Simulation summary

formula & space group & system & theory & remark & result \\
\hline
Sc₄Ru₃Ga & R3̄m & - & r²SCAN+rVV10 & - & net magnetization 0.00 μ_B/atom \\
Ga₂SiTe & I4̄2d & - & HSE06 with spin-orbit coupling where it matters, at 300 K & - & conduction-band DOS effective mass from HSE06 0.92 m_e \\
CuGeAsTe & Pca21 & - & r²SCAN+rVV10 & - & direction-averaged CLTE at room temperature (full QHA with r2SCAN) 9.6 ppm/K; proportion of the positive part of the thermal expansion coefficient α at room temperature cancelled by phonons with Grüneisen parameter γ < 0, from the r2SCAN functional 5 %; r²SCAN coefficient of thermal expansion along the direction of lowest expansion at room temperature 5.6 ppm/K; maximum coefficient of linear thermal expansion in any direction at room temperature (r2SCAN) 11.5 ppm/K; linear CTE along the least expanding axis at room temperature calculated with r2SCAN including van der Waals interactions 5.6 ppm/K \\
Zn2Sn2AsP3 & C2 & (110) surface & r2SCAN & may be polar & surface energy per unit area 0.89 J m-2 \\